First-principles data

| Crystal | Space group | Theory | Result |
|---|---|---|---|
| InRhRu₂Sc₄ | R-3m | r2SCAN meta-GGA | field gradient Vzz (Ru) -2.82 ×10²¹ V/m²; field gradient's asymmetry (Ru) 0.00; quadrupole coupling size (Ru) 31.4 MHz; highest NQR line (Ru) 9.41 MHz; field gradient Vzz (Rh) 2.81 ×10²¹ V/m²; field gradient's asymmetry (Rh) 0.00 |
| BrCs₃H₂ | P-3m1 | r2SCAN+rVV10 | field gradient Vzz (H) -0.016 ×10²¹ V/m²; field gradient's asymmetry (H) 0.00; quadrupole coupling size (H) 0.0011 MHz; highest NQR line (H) 0.0008 MHz; field gradient Vzz (Br) 2.24 ×10²¹ V/m²; field gradient's asymmetry (Br) 0.00 |
| Ge₂Sc₅Te₂ | Cmce | r2SCAN meta-GGA | field gradient Vzz (Ge) 5.31 ×10²¹ V/m²; field gradient's asymmetry (Ge) 0.11; quadrupole coupling size (Ge) 25.2 MHz; highest NQR line (Ge) 4.19 MHz; field gradient Vzz (Te) -2.72 ×10²¹ V/m²; field gradient's asymmetry (Te) 0.42 |
| CdLaSe₃Tl | Cmcm | r2SCAN+rVV10 | field gradient Vzz (Cd) -7.53 ×10²¹ V/m²; field gradient's asymmetry (Cd) 0.04 |
| K3YIn2O6 | C2/m | r2SCAN meta-GGA | field gradient Vzz (Y) 8.92 ×10²¹ V/m²; field gradient's asymmetry (Y) 0.02; field gradient Vzz (In) 5.11 ×10²¹ V/m²; field gradient's asymmetry (In) 0.02; quadrupole coupling size (In) 95.4 MHz; highest NQR line (In) 15.9 MHz |
| Cu₂Sb₃U₃ | P6₃/mmc | r2SCAN meta-GGA | field gradient Vzz (Cu) -3.05 ×10²¹ V/m²; field gradient's asymmetry (Cu) 0.22; quadrupole coupling size (Cu) 16.2 MHz; highest NQR line (Cu) 8.19 MHz |
| Ga₅InTi₄ | P4/m | r2SCAN meta-GGA | field gradient Vzz (Ti) 2.62 ×10²¹ V/m²; field gradient's asymmetry (Ti) 0.74; quadrupole coupling size (Ti) 15.7 MHz; highest NQR line (Ti) 3.16 MHz; field gradient Vzz (In) -11.3 ×10²¹ V/m²; field gradient's asymmetry (In) 0.00 |
| Cu₃SeTe₂ | Imm2 | r2SCAN meta-GGA | field gradient Vzz (Te) 8.34 ×10²¹ V/m²; field gradient's asymmetry (Te) 0.85; field gradient Vzz (Se) -2.01 ×10²¹ V/m²; field gradient's asymmetry (Se) 0.11 |
| Nb4MnRh5 | P4/mmm | r2SCAN meta-GGA | field gradient Vzz (Mn) -0.24 ×10²¹ V/m²; field gradient's asymmetry (Mn) 0.04; quadrupole coupling size (Mn) 1.94 MHz; highest NQR line (Mn) 0.583 MHz |
| Ir₄LaMg | F-43m | r2SCAN meta-GGA | field gradient Vzz (La) 0.00 ×10²¹ V/m²; field gradient Vzz (Mg) 0.00 ×10²¹ V/m² |
| AsCdGePSn | P1 | r2SCAN meta-GGA | field gradient Vzz (Cd) 10.1 ×10²¹ V/m²; field gradient's asymmetry (Cd) 0.44; field gradient Vzz (Sn) -15.2 ×10²¹ V/m²; field gradient's asymmetry (Sn) 0.22; field gradient Vzz (Ge) -10.1 ×10²¹ V/m²; field gradient's asymmetry (Ge) 0.23 |
| AgZn2In2 | C2/c | r2SCAN meta-GGA | field gradient Vzz (In) 4.21 ×10²¹ V/m²; field gradient's asymmetry (In) 0.57; quadrupole coupling size (In) 78.6 MHz; highest NQR line (In) 12.7 MHz |